{"compound": "α-AlF3", "system": "interstitial Ar (Ar_i)", "method": "DD-RSH-CAM", "remark": "a lower state may be missing; the carriers may be the host's own; a charge may not be stable; this method missed its lab check on levels", "zero-phonon line for electron capture in charge state +1 [eV]": 11.77, "d_FC (electron capture, initial charge state +1) [eV]": 2.82, "average phonon energy for electron capture in charge state +1 [meV]": 69, "lower limit of the Huang-Rhys parameter for electron capture at q = +1": 41.0, "classical electron capture barrier for charge state +1 [eV]": 7.10, "emission peak energy for radiative electron capture in charge state +1 [eV]": 8.95}
{"compound": "TaCl5 adsorption on clean P6_3mc ZnO(10-10)", "system": "coverage 0.75 per nm², intact", "method": "r2SCAN+rVV10", "remark": "at best metastable, as a reacted form is lower in r2SCAN+rVV10; a bond of the surface opens", "substrate deformation energy E_def,sub [eV]": 4.72, "E_def(adsorbate) [eV]": 5.46, "adsorbate-surface interaction energy E_int at the adsorbed geometry [eV]": -14.14, "non-local van der Waals contribution to the adsorption energy [eV]": -0.66, "zero-point energy change upon adsorption (ΔZPE) [eV]": 0.04, "maximum harmonic frequency of the adsorbate [1/cm]": 351}
{"compound": "amorphous 1:3:2 indium-gallium-zinc oxide", "system": "O atom (bonded to 1 In, 1 Ga and 1 Zn; 2.84 Å from the defect) at an O vacancy (charge 0; the missing O was bonded to 2 In, 1 Ga and 1 Zn; nearest metals In at 1.8 Å, Zn at 1.9 Å, In at 2.3 Å, Zn at 3.2 Å and Ga at 3.2 Å)", "method": "LAK on r2SCAN geometries", "remark": "such values missed their lab check; a learned potential made the glass; includes a lasting rearrangement of the glass", "nuclear quadrupole coupling constant C_Q of ¹⁷O [MHz]": 3.53}
{"compound": "outward diffusion of H at the TiN(100) surface", "system": "the most weakly bound atom of an adsorbed layer of 9.8 H atoms/nm² (7 per cell), with the others left on the surface, from its most stable site 2.15 to 4.3 Å deep to that up to 2.15 Å deep", "method": "r2SCAN+rVV10 on rescaled rev-vdW-DF2 geometries", "remark": "not checked against measurements", "overall energy barrier without zero-point correction [eV]": 0.48}
{"compound": "Y-V co-doped m-HfO2 (P21/c), 9.38 cat% Y and 9.38 cat% V", "system": "stress-free, one quasi-random Hf26Y3V3O64 cell", "method": "r2SCAN+rVV10", "orientationally averaged static dielectric constant, clamped cell": 21.5, "minimum principal value of the static relative permittivity tensor at fixed strain": 16.9, "second-largest principal static permittivity at constant strain": 22.9, "maximum principal value of the clamped static dielectric tensor (constant strain)": 24.9}
{"compound": "hydroxylated m-HfO2(001) at a bridging OH coverage of 7.6 nm⁻²", "system": "C atom (in C5H7O2; bonded to 3 H and C; one of 2 alike) of reacted acetylacetone (enol) (split into C5H7O2 (on Hf) and H (on O)), coverage 0.95 per nm²", "method": "PBEsol ΔSCF on r2SCAN+rVV10 geometries", "remark": "not checked against measurements; other products may be lower", "C 1s BE shift relative to the free Hacac molecule (C bonded to 3 H and C), 2-atom average [eV]": -1.22}
{"compound": "gas-phase ligand exchange Ni(Me-amd)2 + SiH2Cl2 → Ni(Me-amd)Cl + SiH2ClN(C(CH3)(NCH3))(CH3)", "system": "Me-amd: N,N'-dimethylacetamidinate", "method": "ωB97X-D3(BJ)", "remark": "spin-contaminated", "transition-state entropy at 298 K and 1 bar relative to the separated reactants, singlet path [J/(mol K)]": -188.5, "zero-point term in the enthalpy of activation for the singlet pathway, referenced to separated reactants [kJ mol⁻¹]": 6.3}
{"compound": "Al diffusion along the Σ13 (431)[-111] symmetric tilt grain boundary in bcc Mo", "method": "DFT (r2SCAN)", "remark": "this method missed its lab check", "Al_Mo–V_Mo pair migration barrier along [-111] [eV]": 1.01, "Al_Mo–V_Mo pair migration barrier along [2-57] [eV]": 1.32, "E_m of the Al interstitial/interstitialcy along [-111] [eV]": 0.90, "E_m of the Al interstitial/interstitialcy along [2-57] [eV]": 1.65}
{"compound": "parallel bilayer van der Waals heterostructure of PtS2 on HfS2 undergoing interlayer sliding from AbC AbC to AbC BcA", "system": "sites lettered from the bottom, anions in capitals, strained to a common lattice", "method": "rev-vdW-DF2", "remark": "not checked against measurements; this method probably binds layers somewhat too strongly", "interlayer binding energy for AbC AbC stacking [meV/Å^2]": 20.40, "sliding barrier out of AbC AbC stacking [meV per unit cell]": 35.07, "energy barrier per unit area for interlayer sliding away from AbC AbC stacking [meV/Å^2]": 3.160, "ΔE_slide out of AbC BcA stacking [meV per unit cell]": 5.91}
{"compound": "non-crystalline Al2O3 with OH, rearranged, then with added HF at an areal density of 5.4 nm⁻²", "system": "recoil ejection of H2O from the surface, kick along the outward normal to the group H2O as a whole, which has no covalent bonds to the surface and whose O lies 0.96 Å below the highest atom, 1.11 nm² cell at 0 K", "method": "RPBE on r2SCAN geometries", "remark": "not checked against measurements; a learned potential made the glass", "frozen-fragment dissociation energy for loss of neutral H2O [eV]": 0.78}
{"compound": "alpha-Ge", "system": "Sb-Si pair (Sb_Ge–Si_Ge), at the measured lattice, charge +1, C3v symmetry, local vibrational mode: the 2nd highest of 2, mainly a stretch of Sb-Si", "method": "DFT (r2SCAN)", "Δω_harm (²⁸Si→³⁰Si at defect Si) [1/cm]": -10.0}
{"compound": "W-atom interstitial in amorphous SiCN:H film material with hydrogen concentration of 39 at.%", "system": "Fermi level at mid-gap", "method": "DFT (r2SCAN)", "remark": "not checked against measurements; the glass is a bond-switching model; no lower charge was tried", "minimum-energy charge state q [e]": 0.00}
{"compound": "reaction HI* → H* + I* on Rh(111) precovered with 2.5 Me-amd per nm²", "system": "1.57 nm² cell, Me-amd: N,N'-dimethylacetamidinate", "method": "optB88-vdW//rev-vdW-DF2", "remark": "the same calculation in rev-vdW-DF2 missed its lab check on clean surfaces' barriers; the saddle is mainly another motion than the bond's breaking", "energy barrier for the surface reaction from the adsorbed initial state [eV]": 0.04, "reverse barrier height, E_b,rev, from products at infinite separation on the surface [eV]": 2.03}
{"compound": "Mo_i in amorphous GeS2", "system": "Fermi level at mid-gap", "method": "DD-PBE0 on r2SCAN geometries", "remark": "not checked against measurements; a learned potential made the glass; no lower charge was tried; the guest binds to a flaw of the glass in some cells", "minimum-energy charge state q [e]": 0.00}
{"compound": "reactant complex (RC) for the ligand-exchange reaction WH(O)2Cl + BH3 → WH2(O)2 + BH2Cl in the gas phase", "system": "singlet", "method": "PBE0-D3(BJ)//ωB97X-D3(BJ)", "remark": "not checked against measurements", "enthalpy at 298 K with respect to the infinitely separated reactants [kJ mol⁻¹]": -150.7}
{"compound": "amorphous 3:1:1 indium-gallium-zinc oxide", "system": "O atom (bonded to 2 In, 1 Ga and 1 Zn; 3.11 Å from the defect) at an O vacancy (charge 0; the missing O was bonded to 2 In and 2 Zn; nearest metals Zn at 1.4 Å, Zn at 1.5 Å, In at 2.4 Å, In at 2.6 Å and Zn at 3.6 Å)", "method": "LAK on r2SCAN geometries", "remark": "such values missed their lab check; a learned potential made the glass", "nuclear quadrupole coupling constant C_Q of ¹⁷O [MHz]": 2.67}
{"compound": "2H-MoSe2 (P63/mmc) with Br on 2.08% of the Se sites (6.7×10²⁰ cm⁻³)", "system": "bulk layered crystal, periodic array of neutral dopants, at the undoped r2SCAN+rVV10 lattice, site symmetry 3m", "method": "r2SCAN+rVV10", "remark": "not checked against measurements", "average first-shell distance around bromine [Å]": 2.622, "shift of Br away from its nominal lattice site [Å]": 0.10, "mean NN distance d_NN of the replaced atom (undoped host) [Å]": 2.530}
{"compound": "cubic BP", "space_group": "F-43m, #216", "system": "B-site Mn at the 30° P-core Shockley partial, Burgers vector 1/6⟨112⟩, line along ⟨110⟩, glide plane (111), core structure: glide set, with its core atoms paired along the line, one defect per 12.8 Å of line", "method": "HSE06 on r2SCAN geometries", "remark": "not checked against measurements", "equilibrium charge state q at the dislocation core for E_F = E_VBM + E_g/2 [e]": 0.00, "equilibrium charge state q in the bulk for E_F = E_VBM + E_g/2 [e]": -1, "core-site defect level (0/-2) above bulk E_v [eV]": 1.10, "(+2/0) transition level above the bulk valence band maximum for the defect in bulk material [eV]": 0.05, "(0/-1) transition level above the bulk valence band maximum for the defect in bulk material [eV]": 0.93}
{"compound": "amorphous InGaZnO4", "system": "reaction In-O + HBr → In-Br + H-O of one molecule with one In-O bond, at one 2.19 Å bond picked as typical, with the attacked In bonded to 6 O, and the leaving O to 4 In at angles of 108°, 112° and 139° to the bond, in the product", "method": "r2SCAN+rVV10", "remark": "a learned potential made the glass; other bonds change too; the molecule falls apart with no barrier; the attacked bond doesn't fully break", "Bader charge on In at the site of attack [e]": 1.94, "leaving O Bader charge [e]": -1.25, "Bader charge on the Br atom of the molecule [e]": -0.58, "transferred-H Bader charge [e]": 0.54}
{"compound": "Br-terminated Si(100)-(2×1), one Br per dimer atom", "system": "etch step (*Si)2(*SiBr)SiBr + F(g) → (*Si)2SiBrF + *SiBr• (F• breaking the Si-Si dimer bond), 1.18 nm² cell", "method": "r2SCAN+rVV10", "zero-point vibrational energy correction to the adsorption energy before reaction [eV]": 0.02}
{"compound": "zinc-blende CdTe", "system": "Ta at the Cd position (Ta_Cd)", "method": "DD-RSH-CAM", "remark": "a charge may not be stable", "highest stable charge q [e]": 3}
{"compound": "decomposition of adsorbed Co(CH2CHCH2)(CO)3 to adsorbed Co(CH2CHCH2)(CO)2 and adsorbed CO on the Co(0001) surface", "method": "rev-vdW-DF2", "remark": "this method missed its lab check; it probably has a faster way to split; the saddle is mainly another motion than the bond's breaking", "saddle-point energy with respect to the gaseous reactant [eV]": -2.49}
{"compound": "α-cristobalite SiO2(101) with 4.9 single silanols per nm²", "system": "O atom (in H2IO3Si; bonded to 2 O) of the adsorbed product of the step O-SiH2I* + O3 → O-SiHI(OOOH)* (earlier: SiH2I2 binds at O-H and loses I as HI), coverage 0.61 per nm²", "method": "r2SCAN+rVV10", "remark": "the product may have lower forms", "minimum bond distance r_min(O–O) [Å]": 1.41, "d_max(O–O) [Å]": 1.46, "vertical position with respect to the top non-H surface atom prior to adsorption [Å]": 2.3}
{"compound": "HfF4(a) → HfF3(a) + F(a) on HfN(100)-Hf/N", "method": "harmonic transition-state theory on r2SCAN+rVV10//rev-vdW-DF2", "remark": "the same calculation in rev-vdW-DF2 missed its lab check on barriers", "log10(k_f/s⁻¹) at 200 °C": -0.6, "log10(k_f/s⁻¹) at 300 °C": 1.8, "log10(k_f/s⁻¹) at 400 °C": 3.5, "log10 k_b (s⁻¹ per site, unit coverages) at 300 °C": 4.2, "log10 of the reactive sticking coefficient at 300 °C": 0.0}
{"compound": "SiCO glass without hydrogen (carbon content 9 at.%, represented by Si42C10O64)", "system": "reaction Si-C + HCl → Si-Cl + H-C of one molecule with one Si-C bond, at one 1.97 Å bond picked for a low transition state, with the attacked Si bonded to 2 O and 2 C, and the leaving C to 4 Si at angles of 84°, 104° and 129° to the bond", "method": "transition-state theory on r2SCAN+rVV10", "remark": "not checked against measurements; the glass is a bond-switching model; no tunnelling or back reaction", "base-10 logarithm of the ZPE-inclusive rate prefactor in s⁻¹ at 900 °C": 12.2}
{"compound": "α-quartz GeO2", "system": "Al-vacancy pair (Al_Ge–V_O), charge +1", "method": "DFT (r2SCAN)", "Bader atomic charge at a single O site (distance to defect centre: 4.7 Å) [e]": -1.23, "Bader atomic charge at a single O site (distance to defect centre: 4.8 Å) [e]": -1.37, "Bader atomic charge at a single Ge site (distance to defect centre: 4.8 Å) [e]": 2.50, "Bader atomic charge at a single O site (distance to defect centre: 5.2 Å) [e]": -1.28, "Bader atomic charge at a single Ge site (distance to defect centre: 6.2 Å) [e]": 2.50}
{"compound": "Al(iPr-amd)(C2H5)2 adsorbed on Al-terminated NiAl(100)", "system": "iPr-amd: N,N'-diisopropylacetamidinate", "method": "r2SCAN+rVV10//rev-vdW-DF2", "remark": "the same calculation in rev-vdW-DF2 missed its lab check; a bond is so stretched that an adsorbate may be little more than its pieces", "adsorption energy E_ads (negative = bound) [eV]": -2.44, "formation energy referenced to solid Al and gas-phase CH4, NH3 and H2 [eV]": 6.96}
{"compound": "the reaction 2 WOCl4(g) + 3 HCHO(g) → W(s) + WO2Cl2(g) + 3 CO(g) + 6 HCl(g)", "method": "r2SCAN+rVV10//rev-vdW-DF2", "remark": "this method missed its lab check, putting depositions too far uphill", "electronic contribution to the reaction energy [eV]": 3.25, "Gibbs free energy change at 200 °C for gaseous reactants and products each at 1 bar [eV]": -0.57, "Gibbs free energy change at 300 °C for gaseous reactants and products each at 1 bar [eV]": -1.25, "Gibbs free energy change at 400 °C for gaseous reactants and products each at 1 bar [eV]": -1.94}
{"compound": "hexagonal Zr", "space_group": "P63/mmc, #194", "system": "substitutional Re atom (Re_Zr)", "method": "optB86b-vdW on r2SCAN geometries", "remark": "not checked against measurements", "E_sol(Re) vs. bulk Re [eV]": 0.79}
{"compound": "hydroxylated (001) face of anatase-phase TiO2 bearing 4.7 terminal OH groups per square nanometer", "system": "surface Ti atom (bonded to 5 O, and to F of the adsorbate; 1.7 Å below the adsorbate-free surface's top heavy atom; Ti-O 1.75 to 2.14 Å, Ti-adsorbate F 2.03 Å) beside intact adsorbed MoF6, coverage 0.78 per nm²", "method": "r2SCAN on r2SCAN+rVV10 geometries", "remark": "the real surface's full reconstruction is left out; at best metastable, as a reacted form is lower", "Bader effective charge of titanium in the ground state [e]": 2.32, "atoms-in-molecules (AIM) charge on Ti with the core vacancy present and its charge counted [e]": 2.13}
{"compound": "the reaction (Cp)* → CHCHCHCHCH* on Cu(111)", "method": "harmonic transition-state theory on optB88-vdW//rev-vdW-DF2", "remark": "the same calculation in rev-vdW-DF2 missed its lab check on barriers", "log10(k_f/s⁻¹) at 200 °C": -8.3, "log10(k_f/s⁻¹) at 300 °C": -4.7, "log10(k_f/s⁻¹) at 400 °C": -2.2, "log10 k_r (s⁻¹) for the reverse reaction at 300 °C": 9.1}
{"compound": "amorphous InZnO_x (In/Zn = 2/1)", "system": "In atom (bonded to 6 O; 2.88 Å from the defect) at interstitial H (charge -1; as a hydroxyl; nearest metals Zn at 2.4 Å, In at 2.6 Å, In at 2.7 Å, Zn at 2.8 Å and In at 2.9 Å)", "method": "DFT (r2SCAN)", "remark": "not checked against measurements; a learned potential made the glass; it may ionize in a larger cell; metals trap two of the electrons, and in HSE06 such forms are almost never as stable as charge +1; includes a lasting rearrangement of the glass; without the cell's charged background, about 0.2 eV higher per unit of positive charge; with the core hole its sign may differ", "In 1s XPS binding energy shift (initial-state approximation) referenced to the mean of all In sites in the defect-free film [eV]": -0.12, "initial-state In 1s core-level shift (CLS) from the same atom's binding energy in the pristine structure [eV]": 0.15}